r2SCAN meta-GGA run on In0.367Ga0.633N (P63mc), random alloy finished: ΔHf = -0.41 eV/atom
r2SCAN with HSE06 band edges run on cotunnite HfO2, C substituting for O (C_O), site 4c at 0.48 0.25 0.84 (remark: further charges may be stable) finished: N_unpaired (q = +4) = 0.00, N_unpaired (q = +2) = 0.00, N_unpaired (q = -1) = 1, N_unpaired (q = -2) = 0.00